With r²SCAN, we obtain for CsNa2TaSe2S2 in Fmm2, orthorhombic an energy of mixing ΔE_mix (reference states: CsNa2TaS4 and CsNa2TaSe4, both in space group I-42m) of -2.825 meV atom⁻¹.